First-principles data

With G0W0+BSE, we obtain for Mg2SnGeO6 (No. 38) (superlattice period 2 + 2) a reflectance at 589 nm of 10.14 % and a refractive index at 589 nm of 1.934.
With TASK, we obtain for YbPd2Pt (No. 123) a reflectance at 589 nm of 54.89 %, a refractive index at 589 nm of 3.121, an extinction coefficient at 589 nm of 3.270, a refractive index at 193 nm of 1.722 and an extinction coefficient at 193 nm of 1.836.
With HSE06+BSE, we obtain for LuKF4 (No. 123) a reflectance at 589 nm of 5.201 % and a refractive index at 589 nm of 1.591.
With SCAN+rVV10, we obtain for Ta4CoNi (No. 67) (superlattice period 1 + 1) a reflectance at 589 nm of 58.97 %, a refractive index at 589 nm of 3.489, an extinction coefficient at 589 nm of 3.723, a refractive index at 193 nm of 1.824 and an extinction coefficient at 193 nm of 2.549.
Calculations on Ti6GeSb (No. 38) (superlattice period 1 + 1) with AM05 yield a reflectance at 589 nm of 55.35 %, a refractive index at 589 nm of 3.074, an extinction coefficient at 589 nm of 3.308, a refractive index at 193 nm of 1.557 and an extinction coefficient at 193 nm of 2.440.
Calculations on CdSnSe (Cmme) with PBEsol+D3(BJ) yield a reflectance at 589 nm of 65.74 %, a refractive index at 589 nm of 3.983, an extinction coefficient at 589 nm of 4.656, a refractive index at 193 nm of 0.849 and an extinction coefficient at 193 nm of 1.523.
Calculations on Hg3ZnSe2Te2 (P3m1) with DFT-PBEsol yield a reflectance at 589 nm of 33.91 %, a refractive index at 589 nm of 3.541, an extinction coefficient at 589 nm of 0.899, a refractive index at 193 nm of 1.602 and an extinction coefficient at 193 nm of 2.076.
Calculations on TiTe (P-6m2) with r²SCAN-L yield a reflectance at 589 nm of 43.33 %, a refractive index at 589 nm of 3.558, an extinction coefficient at 589 nm of 2.083, a refractive index at 193 nm of 1.613 and an extinction coefficient at 193 nm of 1.825.
Calculations on YbPdPtPb (No. 123) (superlattice period 1 + 1) with DFT-PBEsol yield a reflectance at 589 nm of 63.36 %, a refractive index at 589 nm of 2.468, an extinction coefficient at 589 nm of 3.862, a refractive index at 193 nm of 1.231 and an extinction coefficient at 193 nm of 1.812.
With DFT-r2SCAN, we obtain for NbZn2Tl (P4/mmm) a reflectance at 589 nm of 48.61 %, a refractive index at 589 nm of 4.033, an extinction coefficient at 589 nm of 2.462, a refractive index at 193 nm of 1.307 and an extinction coefficient at 193 nm of 3.115.
With DFT-PBEsol, we obtain for TaNbMn2Ni4 (No. 129) (superlattice period 2 + 2) a reflectance at 589 nm of 60.31 %, a refractive index at 589 nm of 4.223, an extinction coefficient at 589 nm of 3.909, a refractive index at 193 nm of 0.981 and an extinction coefficient at 193 nm of 2.460.
With DFT (LDA), we obtain for MgCdTe2 (P4/mmm) (1 + 1 superlattice) a reflectance at 589 nm of 40.01 %, a refractive index at 589 nm of 4.334, an extinction coefficient at 589 nm of 0.668, a refractive index at 193 nm of 1.258 and an extinction coefficient at 193 nm of 2.408.
Calculations on ScInN2 (No. 65) (superlattice period 1 + 1) with G0W0+BSE yield a reflectance at 589 nm of 20.75 % and a refractive index at 589 nm of 2.674.
With DFT-PBEsol, we obtain for NiSnN2 (I-42d) a reflectance at 589 nm of 50.25 %, a refractive index at 589 nm of 1.906, an extinction coefficient at 589 nm of 2.623, a refractive index at 193 nm of 1.520 and an extinction coefficient at 193 nm of 1.366.
Calculations on BaAg2 (No. 191) with PBEsol+D3(BJ) yield a reflectance at 589 nm of 61.07 %, a refractive index at 589 nm of 1.690, an extinction coefficient at 589 nm of 3.183, a refractive index at 193 nm of 0.921 and an extinction coefficient at 193 nm of 1.435.
With AM05, we obtain for Hg3ZnS2Te2 (No. 156) a reflectance at 589 nm of 32.14 %, a refractive index at 589 nm of 3.405, an extinction coefficient at 589 nm of 0.817, a refractive index at 193 nm of 1.710 and an extinction coefficient at 193 nm of 1.881.